DFT results

Calculations on the Na1 P1 (001) surface in P212121 (5.0 Å thin film) with TASK (remark: doubtful: the result may have an error that comes from the set-up or the analysis) yield a calculated band gap of 2.11 eV.